Relaxed structures from a DFT study of Ti on Si's site near the interface of pseudomorphic Si0.75Ge0.25 on Si(001)

They can include metastable forms and reference structures, such as a clean host or a free molecule. Learned potentials proposed many of the starting structures, and made any amorphous part.

A periodic cell (Ge30Si209Ti, net moment 2 μB), relaxed in r2SCAN:
240
Lattice="12.174 0 0 0 12.174 0 0 0 32.9198" pbc="T T T"
Si 7.913 0.599 0.691
Si 11.562 1.854 0.696
Si 3.037 3.033 0.714
Si 6.679 4.287 0.692
Ge 10.342 5.476 0.716
Si 1.828 6.685 0.711
Si 5.468 7.926 0.709
Ge 9.12 9.135 0.716
Ge 0.627 10.309 0.694
Si 4.268 11.565 0.718
Ge 0.013 0.026 2.09
Si 3.659 1.216 2.083
Ge 7.309 2.444 2.086
Si 10.967 3.635 2.107
Si 2.407 4.851 2.064
Si 6.105 6.109 2.058
Si 9.75 7.31 2.121
Si 1.23 8.481 2.11
Si 4.857 9.739 2.09
Si 8.473 10.979 2.09
Ge 4.249 5.498 3.441
Si 7.911 6.712 3.44
Si 1.863 0.611 3.47
Si 5.469 1.799 3.464
Si 9.162 3.032 3.479
Si 0.602 4.277 3.462
Si 11.58 7.897 3.478
Si 3.04 9.137 3.468
Si 6.671 10.355 3.464
Ge 10.307 11.57 3.499
Si 6.09 0.006 4.843
Si 3.614 7.321 4.844
Si 7.297 8.519 4.793
Si 10.975 9.712 4.831
Si 2.467 10.976 4.827
Si 9.722 1.246 4.895
Ge 1.21 2.437 4.87
Ge 4.87 3.629 4.878
Ge 8.533 4.881 4.855
Si 0.005 6.08 4.858
Si 7.89 0.644 6.226
Si 1.824 6.686 6.227
Ge 5.481 7.887 6.207
Ge 9.136 9.083 6.204
Ge 0.621 10.37 6.225
Si 4.263 11.617 6.204
Si 11.537 1.829 6.272
Si 3.03 3.053 6.284
Si 6.708 4.256 6.263
Si 10.383 5.469 6.253
Si 0.002 0.031 7.644
Si 3.656 1.229 7.618
Si 7.306 2.445 7.623
Si 10.961 3.655 7.639
Si 2.432 4.882 7.625
Si 6.083 6.057 7.626
Si 9.725 7.253 7.62
Si 1.212 8.503 7.585
Ge 4.885 9.788 7.602
Ge 8.54 10.978 7.614
Si 1.837 0.632 8.992
Si 5.476 1.859 8.977
Si 9.13 3.038 8.999
Si 0.616 4.271 9.003
Si 4.265 5.451 8.989
Si 7.907 6.653 8.976
Ge 11.558 7.919 9.002
Ge 3.009 9.148 9.002
Si 6.714 10.359 9.003
Si 10.377 11.577 9.022
Ge 6.112 0.033 10.372
Si 9.731 1.214 10.364
Si 1.258 2.458 10.359
Si 4.873 3.651 10.379
Si 8.492 4.852 10.359
Si 0.031 6.082 10.386
Ge 3.664 7.274 10.409
Ge 7.317 8.506 10.378
Si 10.958 9.765 10.411
Si 2.384 10.99 10.377
Ge 11.593 1.794 11.737
Ge 10.328 5.521 11.74
Si 7.943 0.642 11.778
Si 3.054 3.056 11.755
Si 6.692 4.263 11.754
Si 1.813 6.68 11.793
Si 5.501 7.881 11.797
Si 9.141 9.168 11.776
Si 0.612 10.345 11.77
Ge 4.226 11.581 11.767
Si 3.616 1.246 13.148
Si 7.322 2.462 13.131
Si 2.469 4.872 13.143
Si 1.264 8.535 13.13
Si 8.509 10.98 13.134
Ge 10.946 3.655 13.164
Si 6.095 6.067 13.155
Si 9.696 7.349 13.15
Ge 4.879 9.714 13.19
Si 0.022 12.141 13.162
Si 1.841 0.566 14.522
Ge 5.479 1.83 14.528
Si 9.095 3.081 14.544
Si 0.671 4.189 14.483
Si 4.274 5.484 14.536
Si 7.904 6.71 14.525
Ge 11.572 7.956 14.501
Si 10.327 11.593 14.478
Si 3.031 9.108 14.572
Si 6.733 10.364 14.553
Ge 9.721 1.232 15.919
Ge 1.245 2.398 15.937
Si 4.879 3.681 15.921
Si 8.519 4.908 15.909
Ge 0.08 5.998 15.873
Si 3.644 7.282 15.92
Si 7.323 8.527 15.902
Si 10.967 9.869 15.913
Si 2.418 10.94 15.914
Si 6.085 12.154 15.928
Si 7.88 0.6 17.305
Si 11.558 1.837 17.324
Si 3.088 3.059 17.309
Si 6.704 4.277 17.28
Si 10.335 5.485 17.3
Si 5.485 7.92 17.26
Si 9.128 9.151 17.294
Si 0.659 10.338 17.339
Si 4.249 11.553 17.269
Si 1.887 6.799 17.413
Ti 11.87 7.989 17.509
Si 3.659 1.207 18.644
Si 7.298 2.443 18.647
Si 2.442 4.883 18.648
Si 6.069 6.093 18.636
Si 4.845 9.726 18.633
Si 0 12.169 18.643
Si 10.959 3.671 18.668
Si 9.682 7.314 18.72
Si 8.518 10.963 18.667
Si 1.822 0.611 20.003
Si 5.477 1.824 20.01
Si 9.126 3.04 20.011
Si 0.619 4.279 20.017
Si 4.26 5.473 20.018
Si 7.862 6.671 20.044
Si 11.67 7.947 19.994
Si 3.037 9.116 19.994
Si 6.677 10.338 20
Si 10.355 11.561 20.015
Si 2.417 10.937 21.341
Si 9.736 1.211 21.369
Si 1.215 2.438 21.364
Si 4.87 3.649 21.374
Si 8.524 4.854 21.388
Si 12.168 6.107 21.367
Si 3.635 7.307 21.358
Si 7.291 8.528 21.379
Si 10.941 9.716 21.36
Si 6.078 12.165 21.365
Si 7.906 0.601 22.727
Si 11.563 1.825 22.727
Si 3.038 3.044 22.73
Si 6.691 4.253 22.741
Si 10.355 5.479 22.734
Si 1.821 6.694 22.733
Si 5.463 7.905 22.73
Si 9.124 9.131 22.735
Si 0.595 10.341 22.718
Si 4.243 11.558 22.715
Si 3.645 1.212 24.084
Si 7.301 2.424 24.093
Si 10.952 3.648 24.092
Si 2.432 4.869 24.091
Si 6.083 6.084 24.095
Si 9.733 7.302 24.091
Si 1.211 8.523 24.087
Si 4.859 9.739 24.083
Si 8.512 10.954 24.094
Si 12.168 12.168 24.083
Si 1.819 0.607 25.446
Si 5.47 1.819 25.448
Si 11.561 7.912 25.45
Si 3.036 9.131 25.447
Si 6.684 10.346 25.449
Si 10.343 11.564 25.45
Si 9.127 3.036 25.452
Si 0.605 4.26 25.451
Si 4.256 5.475 25.452
Si 7.911 6.691 25.453
Si 9.736 1.214 26.816
Si 1.214 2.434 26.811
Si 4.866 3.647 26.809
Si 8.516 4.862 26.813
Si 12.169 6.086 26.812
Si 3.647 7.305 26.806
Si 7.3 8.519 26.809
Si 10.952 9.738 26.811
Si 2.43 10.958 26.809
Si 6.077 12.17 26.812
Si 7.905 0.605 28.171
Si 11.564 1.827 28.175
Si 3.041 3.042 28.171
Si 6.689 4.254 28.173
Si 10.342 5.472 28.171
Si 1.823 6.697 28.169
Si 5.474 7.909 28.166
Si 9.125 9.131 28.171
Si 0.606 10.348 28.169
Si 4.252 11.565 28.175
Si 0.002 0 29.531
Si 3.648 1.22 29.537
Si 7.296 2.429 29.536
Si 10.954 3.652 29.54
Si 2.434 4.872 29.529
Si 6.076 6.082 29.529
Si 9.73 7.3 29.527
Si 1.218 8.524 29.531
Si 4.869 9.734 29.525
Si 8.517 10.957 29.534
Si 1.825 0.609 30.897
Si 5.471 1.826 30.904
Si 9.122 3.038 30.895
Si 0.614 4.264 30.894
Si 4.253 5.479 30.9
Si 7.9 6.695 30.885
Si 11.56 7.907 30.88
Si 3.05 9.125 30.892
Si 6.688 10.348 30.891
Si 10.348 11.572 30.888
Si 8.494 4.866 32.24
Si 0.017 6.097 32.248
Si 7.274 8.515 32.245
Si 10.951 9.735 32.224
Si 2.471 10.96 32.244
Si 9.741 1.218 32.262
Si 1.218 2.437 32.258
Si 4.855 3.653 32.266
Si 3.648 7.304 32.269
Si 6.085 12.17 32.262

A periodic cell (Ge30Si209Ti, charge -4), relaxed in r2SCAN:
240
Lattice="12.174 0 0 0 12.174 0 0 0 32.9198" pbc="T T T"
Si 7.919 0.602 0.688
Si 11.569 1.857 0.692
Si 3.045 3.035 0.71
Si 6.682 4.293 0.691
Ge 10.347 5.479 0.716
Si 1.834 6.687 0.709
Si 5.473 7.929 0.709
Ge 9.124 9.14 0.715
Ge 0.636 10.309 0.69
Si 4.274 11.57 0.715
Ge 0.011 0.026 2.091
Si 3.66 1.216 2.084
Ge 7.308 2.446 2.084
Si 10.967 3.634 2.109
Si 2.407 4.85 2.063
Si 6.105 6.111 2.059
Si 9.746 7.312 2.125
Si 1.229 8.478 2.114
Si 4.856 9.74 2.091
Si 8.47 10.98 2.093
Ge 4.247 5.498 3.443
Si 7.906 6.713 3.444
Si 1.863 0.612 3.471
Si 5.467 1.799 3.466
Si 9.159 3.033 3.481
Si 0.601 4.278 3.464
Si 11.575 7.896 3.484
Si 3.037 9.136 3.473
Si 6.667 10.354 3.467
Ge 10.303 11.571 3.504
Si 6.081 0.003 4.847
Si 3.603 7.317 4.849
Si 7.286 8.516 4.8
Si 10.963 9.709 4.838
Si 2.459 10.973 4.83
Si 9.711 1.246 4.901
Ge 1.201 2.434 4.875
Ge 4.863 3.624 4.886
Ge 8.522 4.879 4.863
Si 12.168 6.076 4.864
Si 7.878 0.64 6.234
Si 1.812 6.682 6.235
Ge 5.47 7.88 6.219
Ge 9.122 9.081 6.216
Ge 0.612 10.366 6.233
Si 4.252 11.615 6.21
Si 11.523 1.828 6.28
Si 3.022 3.048 6.294
Si 6.697 4.253 6.278
Si 10.37 5.466 6.266
Si 3.641 1.221 7.63
Si 7.292 2.436 7.633
Si 2.414 4.875 7.636
Si 6.062 6.046 7.644
Si 9.701 7.247 7.634
Si 1.193 8.494 7.597
Ge 4.867 9.783 7.612
Ge 8.522 10.975 7.63
Si 12.158 0.026 7.653
Si 10.945 3.65 7.652
Si 1.816 0.627 9.003
Si 5.461 1.851 8.99
Si 9.113 3.03 9.011
Si 0.6 4.264 9.018
Si 4.242 5.436 9.01
Si 7.882 6.649 8.993
Ge 11.536 7.912 9.017
Ge 2.99 9.14 9.015
Si 6.691 10.353 9.018
Si 10.361 11.573 9.037
Ge 6.088 0.025 10.393
Si 9.718 1.208 10.382
Si 1.235 2.447 10.377
Si 4.84 3.628 10.404
Si 8.467 4.84 10.369
Si 0.005 6.072 10.402
Ge 3.635 7.263 10.427
Ge 7.284 8.501 10.4
Si 10.932 9.757 10.427
Si 2.353 10.981 10.39
Si 7.929 0.627 11.792
Ge 11.576 1.79 11.766
Si 3.022 3.025 11.796
Si 6.665 4.253 11.764
Ge 10.298 5.507 11.755
Si 1.785 6.67 11.815
Si 5.465 7.876 11.824
Si 9.112 9.156 11.793
Si 0.587 10.329 11.791
Ge 4.19 11.574 11.786
Si 7.299 2.449 13.135
Si 3.557 1.202 13.208
Ge 10.941 3.655 13.194
Si 2.43 4.853 13.16
Si 6.07 6.053 13.172
Si 9.683 7.337 13.161
Si 1.21 8.514 13.16
Ge 4.817 9.71 13.217
Si 8.494 10.97 13.153
Si 12.165 12.122 13.184
Ge 5.456 1.813 14.534
Si 9.068 3.078 14.547
Si 0.634 4.262 14.534
Si 4.237 5.479 14.543
Si 7.881 6.704 14.532
Si 6.69 10.361 14.543
Si 10.319 11.555 14.512
Si 1.786 0.477 14.609
Ge 11.527 7.944 14.552
Si 2.971 9.088 14.618
Ge 9.692 1.22 15.908
Ge 1.203 2.399 15.911
Si 4.871 3.68 15.917
Si 8.514 4.902 15.918
Si 7.253 8.529 15.889
Si 10.901 9.797 15.939
Si 6.03 12.133 15.938
Ge 0.054 6.074 15.966
Si 3.6 7.26 15.955
Si 2.279 10.817 16.076
Si 9.065 9.143 17.235
Si 7.844 0.596 17.3
Si 11.53 1.844 17.313
Si 3.09 2.977 17.274
Si 6.692 4.287 17.28
Si 10.327 5.513 17.292
Si 5.448 7.922 17.263
Si 4.2 11.496 17.293
Si 1.82 6.8 17.414
Si 0.414 10.167 17.53
Si 12.132 0.011 18.642
Si 7.29 2.452 18.637
Si 10.956 3.687 18.64
Si 2.47 4.789 18.575
Si 6.127 6.131 18.636
Si 9.889 7.422 18.602
Si 8.505 10.958 18.641
Si 3.651 1.166 18.658
Si 4.825 9.702 18.678
Si 11.994 8.386 19.38
Ti 1.752 6.836 19.926
Si 2.936 9.074 19.936
Si 1.81 0.574 20.003
Si 5.472 1.835 20.003
Si 9.13 3.07 19.993
Si 0.621 4.236 20.007
Si 4.286 5.505 19.995
Si 8.018 6.765 19.951
Si 6.677 10.353 19.989
Si 10.321 11.616 20.013
Si 11.062 9.727 21.191
Si 8.534 4.913 21.327
Si 7.352 8.545 21.336
Si 2.463 10.908 21.335
Si 6.094 0.008 21.36
Si 9.728 1.255 21.363
Si 1.235 2.417 21.352
Si 4.859 3.668 21.362
Si 12.144 6.106 21.362
Si 3.737 7.364 21.439
Si 9.234 9.137 22.622
Si 7.922 0.614 22.721
Si 11.578 1.825 22.712
Si 3.046 3.044 22.726
Si 6.714 4.279 22.698
Si 10.354 5.473 22.721
Si 0.616 10.35 22.677
Si 4.262 11.572 22.704
Si 1.852 6.695 22.75
Si 5.569 7.922 22.751
Si 8.576 10.937 24.032
Si 3.668 1.219 24.077
Si 7.316 2.448 24.07
Si 10.984 3.647 24.078
Si 2.457 4.868 24.089
Si 6.116 6.077 24.098
Si 9.772 7.329 24.053
Si 1.239 8.539 24.057
Si 4.888 9.755 24.074
Si 0.021 12.162 24.062
Si 1.838 0.612 25.432
Si 5.492 1.839 25.435
Si 9.149 3.046 25.435
Si 0.629 4.265 25.445
Si 4.28 5.478 25.448
Si 7.954 6.705 25.433
Si 11.595 7.922 25.428
Si 3.057 9.142 25.43
Si 6.737 10.35 25.411
Si 10.372 11.565 25.428
Si 6.112 0 26.781
Si 9.755 1.215 26.794
Si 1.234 2.434 26.799
Si 4.887 3.654 26.808
Si 8.546 4.873 26.798
Si 0.018 6.094 26.797
Si 3.665 7.313 26.791
Si 7.325 8.527 26.791
Si 10.977 9.741 26.795
Si 2.456 10.964 26.795
Si 5.493 7.918 28.149
Si 7.926 0.611 28.158
Si 11.581 1.828 28.16
Si 3.059 3.048 28.165
Si 6.713 4.268 28.162
Si 10.368 5.478 28.162
Si 1.843 6.705 28.159
Si 9.148 9.138 28.159
Si 0.63 10.352 28.157
Si 4.281 11.575 28.153
Si 0.017 0.002 29.522
Si 3.671 1.223 29.525
Si 7.313 2.436 29.524
Si 10.971 3.652 29.532
Si 2.448 4.876 29.521
Si 6.09 6.091 29.52
Si 9.744 7.304 29.519
Si 1.234 8.528 29.524
Si 4.884 9.742 29.511
Si 8.531 10.961 29.526
Si 1.842 0.612 30.887
Si 5.486 1.835 30.896
Si 9.135 3.044 30.888
Si 0.628 4.266 30.889
Si 4.266 5.486 30.893
Si 7.912 6.703 30.88
Si 11.575 7.91 30.874
Si 3.065 9.13 30.883
Si 6.699 10.355 30.883
Si 10.362 11.576 30.882
Si 8.499 4.87 32.236
Si 0.026 6.097 32.242
Si 7.279 8.519 32.241
Si 10.959 9.736 32.217
Si 2.481 10.962 32.236
Si 6.092 0.001 32.255
Si 9.748 1.22 32.257
Si 1.229 2.437 32.251
Si 4.864 3.657 32.261
Si 3.656 7.307 32.263

A periodic cell (Ge30Si209Ti, charge -3, net moment 1 μB), relaxed in r2SCAN:
240
Lattice="12.174 0 0 0 12.174 0 0 0 32.9198" pbc="T T T"
Si 7.91 0.599 0.687
Si 11.558 1.855 0.692
Si 3.033 3.032 0.711
Si 6.673 4.286 0.689
Ge 10.337 5.476 0.714
Si 1.823 6.684 0.71
Si 5.464 7.925 0.708
Ge 9.116 9.136 0.714
Ge 0.624 10.308 0.691
Si 4.263 11.565 0.716
Ge 0.007 0.026 2.087
Si 3.653 1.215 2.08
Ge 7.304 2.443 2.081
Si 10.962 3.634 2.105
Si 2.4 4.849 2.06
Si 6.098 6.107 2.054
Si 9.742 7.31 2.121
Si 1.224 8.478 2.11
Si 4.85 9.738 2.088
Si 8.467 10.979 2.088
Ge 4.242 5.497 3.437
Si 7.903 6.71 3.435
Si 1.859 0.611 3.466
Si 5.463 1.798 3.459
Si 9.158 3.031 3.475
Si 0.596 4.277 3.458
Si 11.573 7.895 3.476
Si 3.033 9.136 3.466
Si 6.666 10.354 3.459
Ge 10.301 11.569 3.497
Si 6.081 0.003 4.836
Si 3.604 7.319 4.84
Si 7.29 8.517 4.786
Si 10.967 9.709 4.827
Si 2.46 10.973 4.822
Si 9.715 1.245 4.89
Ge 1.203 2.435 4.865
Ge 4.862 3.626 4.874
Ge 8.524 4.879 4.85
Si 12.17 6.077 4.854
Si 7.883 0.64 6.218
Si 10.374 5.466 6.25
Si 1.814 6.684 6.223
Ge 5.475 7.887 6.201
Ge 9.129 9.079 6.199
Ge 0.615 10.368 6.222
Si 4.255 11.616 6.198
Si 11.529 1.827 6.268
Si 3.023 3.051 6.28
Si 6.699 4.254 6.26
Si 12.167 0.028 7.641
Si 3.647 1.226 7.612
Si 7.297 2.439 7.613
Si 10.953 3.651 7.633
Si 2.422 4.879 7.62
Si 6.075 6.056 7.619
Si 9.715 7.249 7.618
Si 1.202 8.498 7.582
Ge 4.874 9.786 7.597
Ge 8.531 10.974 7.608
Si 1.828 0.631 8.986
Si 5.468 1.859 8.968
Si 9.121 3.03 8.987
Si 0.607 4.267 8.996
Si 4.257 5.454 8.978
Si 7.897 6.65 8.971
Ge 11.549 7.915 9.001
Ge 2.999 9.145 8.998
Si 6.704 10.356 8.997
Si 10.367 11.57 9.015
Si 8.486 4.842 10.345
Ge 6.103 0.031 10.363
Si 9.72 1.206 10.352
Si 1.247 2.454 10.352
Si 4.866 3.655 10.365
Si 0.02 6.074 10.382
Ge 3.652 7.269 10.407
Ge 7.306 8.503 10.373
Si 10.944 9.76 10.408
Si 2.371 10.987 10.372
Ge 11.58 1.784 11.728
Si 3.046 3.072 11.739
Si 6.69 4.256 11.74
Ge 10.315 5.507 11.733
Si 7.935 0.632 11.77
Si 1.802 6.675 11.791
Si 5.493 7.876 11.793
Si 9.129 9.158 11.776
Si 0.601 10.34 11.765
Ge 4.215 11.58 11.76
Si 3.615 1.264 13.12
Si 7.316 2.453 13.119
Si 2.441 4.865 13.145
Si 6.1 6.057 13.143
Si 9.698 7.337 13.142
Si 1.231 8.524 13.123
Si 8.506 10.977 13.132
Ge 10.944 3.64 13.156
Ge 4.866 9.71 13.183
Si 0.005 12.133 13.156
Si 1.842 0.596 14.482
Ge 5.473 1.83 14.517
Si 9.086 3.072 14.53
Si 0.629 4.241 14.497
Si 4.273 5.477 14.508
Si 7.902 6.704 14.523
Ge 11.553 7.944 14.515
Si 6.724 10.355 14.546
Si 10.326 11.559 14.49
Si 3.007 9.104 14.554
Ge 9.72 1.222 15.903
Ge 1.226 2.415 15.909
Si 4.861 3.677 15.915
Si 8.505 4.888 15.903
Ge 0.012 6.045 15.907
Si 3.656 7.277 15.892
Si 7.308 8.522 15.906
Si 10.925 9.789 15.897
Si 2.435 10.977 15.863
Si 6.081 12.15 15.919
Si 0.572 10.487 17.177
Si 7.881 0.597 17.297
Si 11.545 1.866 17.316
Si 3.081 3.013 17.3
Si 6.687 4.27 17.272
Si 10.311 5.484 17.288
Si 1.884 6.611 17.261
Si 5.474 7.909 17.262
Si 9.129 9.136 17.277
Si 4.255 11.533 17.265
Si 0.001 0.043 18.638
Si 3.67 1.18 18.637
Si 7.293 2.439 18.638
Si 2.434 4.819 18.645
Si 6.051 6.08 18.637
Si 9.689 7.299 18.649
Ti 1.201 8.568 18.641
Si 4.903 9.735 18.642
Si 8.539 10.959 18.647
Si 10.93 3.681 18.654
Si 1.837 0.606 20.004
Si 5.478 1.821 20.007
Si 9.117 3.038 20.01
Si 0.596 4.26 20.009
Si 4.238 5.471 20.006
Si 7.869 6.685 19.995
Si 6.721 10.351 19.996
Si 10.368 11.56 19.999
Si 11.46 7.853 20.07
Si 3.144 9.17 20.076
Si 9.738 1.206 21.362
Si 1.213 2.43 21.36
Si 4.863 3.65 21.365
Si 8.508 4.867 21.366
Si 12.143 6.059 21.396
Si 3.659 7.3 21.381
Si 7.296 8.518 21.367
Si 10.944 9.729 21.373
Si 2.465 10.976 21.392
Si 6.09 12.169 21.367
Si 7.914 0.602 22.729
Si 11.564 1.817 22.725
Si 3.036 3.048 22.727
Si 6.689 4.256 22.731
Si 1.815 6.697 22.722
Si 5.481 7.898 22.742
Si 9.119 9.138 22.737
Si 0.614 10.342 22.716
Si 10.333 5.444 22.752
Si 4.268 11.597 22.753
Si 3.657 1.238 24.106
Si 7.301 2.428 24.09
Si 10.943 3.625 24.106
Si 2.427 4.874 24.085
Si 6.093 6.079 24.101
Si 9.735 7.297 24.085
Si 1.213 8.521 24.084
Si 4.865 9.741 24.085
Si 8.508 10.954 24.101
Si 12.172 12.162 24.083
Si 1.821 0.611 25.446
Si 0.604 4.257 25.448
Si 4.256 5.477 25.449
Si 11.561 7.91 25.445
Si 3.039 9.133 25.444
Si 10.345 11.562 25.45
Si 5.479 1.837 25.463
Si 9.122 3.025 25.463
Si 7.918 6.689 25.457
Si 6.683 10.347 25.457
Si 6.076 -0.001 26.816
Si 9.732 1.204 26.822
Si 1.213 2.434 26.811
Si 4.868 3.658 26.819
Si 8.52 4.859 26.816
Si 12.169 6.083 26.808
Si 3.647 7.305 26.804
Si 7.301 8.517 26.811
Si 10.951 9.734 26.808
Si 2.429 10.958 26.806
Si 7.902 0.601 28.177
Si 11.562 1.827 28.174
Si 3.041 3.044 28.171
Si 6.692 4.261 28.179
Si 10.345 5.471 28.171
Si 1.823 6.697 28.166
Si 5.473 7.909 28.167
Si 9.126 9.13 28.172
Si 0.605 10.348 28.166
Si 4.25 11.567 28.175
Si -0.001 -0.001 29.529
Si 3.645 1.22 29.536
Si 7.294 2.429 29.536
Si 10.953 3.65 29.541
Si 2.431 4.872 29.528
Si 6.075 6.085 29.533
Si 9.729 7.297 29.526
Si 1.215 8.523 29.528
Si 4.865 9.734 29.524
Si 8.514 10.953 29.538
Si 1.822 0.609 30.896
Si 5.469 1.826 30.903
Si 9.12 3.039 30.895
Si 0.612 4.264 30.893
Si 4.251 5.479 30.899
Si 7.899 6.698 30.887
Si 11.559 7.907 30.878
Si 3.047 9.124 30.89
Si 6.685 10.347 30.891
Si 10.347 11.572 30.887
Si 8.489 4.865 32.239
Si 0.013 6.095 32.245
Si 7.27 8.514 32.245
Si 10.948 9.733 32.219
Si 2.467 10.959 32.241
Si 9.737 1.217 32.259
Si 1.214 2.436 32.255
Si 4.851 3.651 32.264
Si 3.643 7.303 32.267
Si 6.081 12.169 32.259
